## Ga8As3Sb5 (space group Amm2, no. 38), Te_Sb defect (site 3 of 4), 1 out of 10
optB86b-vdW results
remark: doubtful: it includes the strain energy of another functional's geometry
energy of substitution: 0.04 eV

## Cu6AuSn (space group P-6m2)
PET-MAD-S 1.6 (machine-learned potential) results
formation enthalpy: 0.02 eV/atom

## CsSnFBr2 (space group P21/m), (010) surface, 8.7 Å film
PET-MAD-S 1.6 (machine-learned potential) results
surface energy per unit area: 0.16 J/m2

## InAl6P4As3 (space group R3m, no. 160)
r2SCAN results
computed maximum gap around the Fermi energy: 1.526 eV
computed E_LUMO − E_HOMO: 1.526 eV

## AuAg4Zn4 (space group I4/mmm)
SCAN+rVV10 results
near-Fermi-level density of states (DOS, window half-width ≈ 0.2 eV): 0.266 states/eV per atom

## triclinic bismuth tantalate, C_O defect (site 2 of 8), doped with 6.25% carbon
r2SCAN results
remark: doubtful: two programs disagree under PBEsol
largest local spin magnetic moment μ_spin: 1.134 Bohr magnetons

## MgZn6Se7 (space group R3m, no. 160), V_Se^0 defect (site 2 of 7), cell size N_atoms = 42
HSE06 results
computed maximum gap around the Fermi energy: 2.222 eV
computed E_LUMO − E_HOMO: 2.222 eV

## HfTiS2Se2 (space group C2/m)
HSE06+D3 results
mean spacing of neighbouring layers: 6.093 Å

## Y2BiSbO8 (space group Cmmm, no. 65), (010) facet, 7.2 Å thick film
PBEsol results
ionization potential (IP): 7.23 eV

## Zr3CAs (space group Cmcm, no. 63)
r²SCAN+rVV10 results
near-Fermi-level density of states (DOS, window half-width ≈ 0.2 eV): 0.384 states/eV per atom

## Ti2BrI5 (space group Amm2, no. 38), S_I defect (site 2 of 3), 1 out of 20
r²SCAN+D3(BJ)-ATM results
remark: doubtful: the cells may differ in a second way, such as a distortion that only some of them made, so their differences needn't come from the stated change
net spin magnetisation per cell: 3 Bohr magnetons
largest local spin magnetic moment μ_spin: 0.884 Bohr magnetons

## RbTl3La2In2O8 (space group C2/m)
PBEsol results
hole effective mass (harmonic mean over directions): 1.125 mₑ

## RhNiCuGa (space group F-43m, no. 216)
MACE-MPA-0 (machine-learned potential) results
remark: without LO-TO splitting
highest phonon wavenumber at q = 0 (without LO–TO splitting): 213 1/cm

## ZrS2, sheet
HISS results
computed maximum gap around the Fermi energy: 2.553 eV
computed E_LUMO − E_HOMO: 2.553 eV

## Sr2AlInBi4 (space group Pmma, no. 51)
HSE06 results
near-Fermi-level density of states (DOS, window half-width ≈ 0.4 eV): 0.389 states/eV per atom

## MgZn2S3 (space group I-4m2)
HSE06 results
computed maximum gap around the Fermi energy: 3.663 eV
computed E_LUMO − E_HOMO: 3.663 eV